crystal & symmetry & system & functional & remark & result & experiment \\
\hline
Be2Cd2STe3 & Pmm2 & on the lattice of Be2Hg2STe3 & PBEsol & without LO-TO splitting & maximum zone-center phonon frequency (no LO-TO splitting) 488 cm⁻¹ & - \\
Mg$_2$TiGeO$_6$ & C2/m, No. 12 & with the lattice vectors of Mg$_2$SiGeO$_6$ & PBEsol & - & minimum optical phonon frequency ω$_{min}$ at the Γ point (imaginary modes negative) 48.39 cm⁻¹; ⟨ε$_∞$⟩ 4.798; n$_∞$ (orientational average) 2.191 & - \\
Ta$_2$Si$_3$C$_5$ & P3m1, No. 156 & uniaxially strained by -2.25% along [0001] & r2SCAN & - & minimum optical phonon frequency ω$_{min}$ at the Γ point (imaginary modes negative) 65.97 cm⁻¹ & - \\
Pt$_3$Se$_4$Te$_2$ & P3m1, No. 156 & - & OFR2 & doubtful: it includes the strain energy of another functional's geometry & formation energy -0.41 eV per atom & - \\
Cl4 K2 Rb1 Tl1 & No. 10 & - & PBEsol & - & volume 31.8 Å3/atom & - \\
CaIrSn & P4/nmm, No. 129 & under 1.5 GPa pressure & r2SCAN & - & calculated band-gap energy 0.00 eV & - \\
ScGa$_3$Al$_2$ & P$\bar{3}$m1, No. 164 & - & WC & - & density of states within about 0.2 eV of the Fermi energy 0.256 states/eV per atom & - \\
Zr$_5$Mo & C2/m, No. 12 & +1.2% biaxial strain parallel to (001) & SG4 & - & density of states within about 0.2 eV of the Fermi energy 1.370 states/eV per atom & - \\
CaF2 & Fm-3m & -2.25% uniaxial strain along [111] & evGW0@r²SCAN & - & calculated band-gap energy 11.30 eV & unstrained CaF2 (Fm-3m): band gap 12.2 eV \\
ZrTi$_2$Pt$_3$Si$_3$ & P3m1, No. 156 & +1% biaxial strain parallel to (0001) & r2SCAN & - & static relative permittivity 21.1 & - \\
HgTl$_2$PbCl$_4$ & C2/m, No. 12 & - & PBEsol & - & formation energy -0.91 eV per atom & - \\
PoCl & C2/m, No. 12 & +2.25% biaxial strain parallel to (001) & r²SCAN+rVV10 & - & volume 31.5 Å3/atom & - \\
stannite copper cadmium germanium sulfide & - & - & PBE0 & - & calculated band-gap energy 2.25 eV & Cu2CdGeS4 (orthorhombic, Pmn21): band gap 2.05 eV \\
Zr$_2$TiCu$_2$In$_3$ & Amm2, No. 38 & - & HSE03 & - & density of states within about 0.2 eV of the Fermi energy 0.373 states/eV per atom; spin polarization near E$_F$ -18.34 %; maximum site-projected spin moment 0.833 Bohr magnetons & - \\
hexagonal diamond silicon & P6$_3$/mmc, No. 194 & -0.75% biaxial strain parallel to (0001) & rMS-RPBEl & - & E(ε) − E(0) 1.711 meV atom⁻¹; avg. in-plane stress (+ = tension) -1.805 GPa & - \\
Li$_2$H$_4$O$_2$BrI & Pmm2, No. 25 & uniaxially strained by -0.5% along [001] & GW (G₀W₀@r²SCAN) & - & calculated band-gap energy 6.55 eV & - \\
Sc$_2$Cu$_2$S$_2$TeSe & Cm, No. 8 & - & HSE06 & - & crystal density 4.789 g/cc; mean nearest-neighbour distance 2.441 Å; a 14.29 Å; lattice constant b 3.831 Å; cell length c 6.749 Å; conventional unit-cell parameter β 113.7 ° & - \\
CsKH$_4$N$_2$ & Pm, No. 6 & - & PBEsol & without LO-TO splitting & maximum zone-center phonon frequency (no LO-TO splitting) 3361 cm⁻¹ & - \\
3R-molybdenum disulfide & - & +3% [11$\bar{2}$0] uniaxial strain, lateral dimensions fixed & SevenNet-0+D3(BJ) (machine-learned potential) & - & minimum optical phonon frequency ω$_{min}$ at the Γ point (imaginary modes negative) 226.5 cm⁻¹ & - \\
Ga$_2$LuAlS$_6$ & R3, No. 146 & - & PBEsol & - & minimum optical phonon frequency ω$_{min}$ at the Γ point (imaginary modes negative) 69.65 cm⁻¹; ⟨ε$_∞$⟩ 9.189; n$_∞$ (orientational average) 3.031 & - \\
Cs$_2$KNaOI$_2$ & Immm, No. 71 & -2.4% biaxial strain parallel to (001) & PET-OMat-S (machine-learned potential) & - & E(ε) − E(0) 5.390 meV atom⁻¹; avg. in-plane stress (+ = tension) -0.979 GPa & - \\
Na4OI2 & I4/mmm & - & r2SCAN & - & calculated lowest direct band-gap energy E$_{dir}$ 3.008 eV & - \\
Sr2IrH5 & I4mm & +1.2% uniaxial strain along [001] & PBEsol & - & E(ε) − E(0) 0.372 meV atom⁻¹; uniaxial tensile stress (negative in compression) 0.993 GPa & - \\
Pd$_3$PtAg$_2$S$_6$ & P$\bar{3}$m1, No. 164 & - & PBEsol+DMFT & - & highest long-lived on-site d-electron moment in the paramagnetic (PM) phase 0.000 Bohr magnetons; max. instantaneous d moment 0.862 Bohr magnetons & - \\
Bi1 La1 O6 Rh1 & No. 149 & - & PBEsol & - & formation energy -1.63 eV per atom & - \\
RuTaO4 & I41md & - & SevenNet-l3i5 (machine-learned potential) & - & volume 11.6 Å3/atom & - \\
SrNiAgZn$_2$ & Cmcm, No. 63 & - & PBEsol & without LO-TO splitting & maximum zone-center phonon frequency (no LO-TO splitting) 225 cm⁻¹ & - \\
MgAlIn$_2$ & I$\bar{4}$m2, No. 119 & +1.5% biaxial strain parallel to (001) & PBEsol & - & volume 22.1 Å3/atom & - \\
Al$_3$Ga$_2$PAs$_4$ & Imm2, No. 44 & - & PET-OMat-S (machine-learned potential) & - & bulk elastic modulus 67 GPa & - \\
CaAuF5 & P-1 & +1% biaxial strain in the (001) plane, other dimensions held & HSE06 & - & calculated lowest direct band-gap energy E$_{dir}$ 4.567 eV & - \\
CaSnSeO$_6$ & P312, No. 149 & - & HISS+SOC & - & volume 12.4 Å3/atom & - \\
TiIr$_7$ & Fm$\bar{3}$m, No. 225 & -2% biaxial strain parallel to (001) & HSE06 & - & calculated band-gap energy 0.00 eV & - \\